Computed values

Crystal  Symmetry  Method  Enthalpy of formation [eV atom⁻¹]
YScO3  R3c  r2SCAN meta-GGA  -3.83